Computed values

## CoPt12In3 (P4/mmm)
DFT (r2SCAN) results
occupation n_5p per In atom: 2.1
DOS-weighted average of E − E$_F$ over occupied In 5p states: -4.76 eV